DFT results

## La2MgPt6B [R-3m]
r²SCAN results
energy of formation: -0.95 eV per atom

## Sn$_3$Pd$_5$Mn [#193]
r²SCAN results
site moments (Mn): 4.05 μB

## Sc3GaAl3 [Imm2]
r²SCAN results
energy of formation: -0.51 eV per atom

## Al$_{13}$Mn$_4$Si$_4$ [#216]
r²SCAN results
interband ε2 (0.5 eV): 73
interband ε2 (0.75 eV): 50
interband ε2 (1 eV): 40
interband ε2 (1.25 eV): 34
interband ε2 (1.5 eV): 30
interband ε2 (2 eV): 24